According to PBEsol, a BaSn(001) slab [Cmcm] (9.5 Å thick) has a specific surface energy of 0.60 J m⁻².

At the SevenNet-0 (machine-learned potential) level, a GaAlNAs(11-20) slab [P3m1] (7.1 Å thick) shows a specific surface energy of 0.16 J m⁻².

According to PBEsol, SiCO4 [C2221] has a lattice constant a of 6.263 Å, a cell parameter along the b axis of 6.266 Å, a lattice parameter c of 6.237 Å, a theoretical density of 2.825 g/cc, a ⟨d_NN⟩ of 1.426 Å and a minimum distance between any two atoms of 1.383 Å.

According to r2SCAN, an ordered Zr1.5Ti0.5N(010) slab [Amm2] (15.4 Å thick) has an electronic density of states near the Fermi level (within about 0.2 eV) of 0.699 states/eV per atom.

At the HSE06 level, the (100) surface of Al5P2As3 [I-4m2] (7.9 Å film) shows a conduction band minimum below the vacuum level of 4.03 eV.

According to RPBE, the point defect O_N (next to 1 Hf and 5 Zr) in HfZr3CN3 [I4mm] (16.7% O doping) has an electronic density of states near the Fermi level (within about 0.4 eV) of 0.274 states/eV per atom.

At the PBEsol level, a ThRu2Ge2(100) slab [I4/mmm] (6.4 Å thick) shows a WF of 4.21 eV.

According to r2SCAN+D3(BJ)-ATM, the point defect N_O (5-fold site) in SRO [Imma] (substitution level 1/18) has an electronic density of states near the Fermi level (within about 0.4 eV) of 0.293 states/eV per atom, a spin polarisation of the electronic states near the Fermi level of -74.58 %, a net spin magnetisation per cell of 9 Bohr magnetons and a maximum spin magnetic moment on a single atom of 1.151 Bohr magnetons.

At the PBEsol level, the point defect Sb_P (site 2 of 2) in Ti2P [P31m] (substitution level 1/9) shows a lattice constant a of 6.641 Å, a lattice parameter c of 3.476 Å, an average of the 9 shortest interatomic distances from the doping site of 2.729 Å and a relative change in volume per atom of 2.971 %.

According to MACE-MPA-0 (machine-learned potential), the (110) surface of L10 MnGa [P4/mmm] (11.3 Å film) has a specific surface energy of 1.28 J m⁻².

At the PBEsol level, AlB2-type scandium diboride shows an electronic density of states near the Fermi level (within about 0.2 eV) of 0.307 states/eV per atom and a ⟨v_F⟩ of 6.080 10⁵ m/s.

At the PBE level, Ir3Co3Al2 [P-6m2] (remark: doubtful: it includes the strain energy of another functional's geometry) shows a formation enthalpy of -0.24 eV/atom.